First-principles data

crystal & system & theory & valence band maximum below the vacuum level [eV] \\
\hline
cubic barium metatitanate(100) slab & terminated by BaO over TiO₂, from the bulk band edges & r2SCAN meta-GGA & 2.93 \\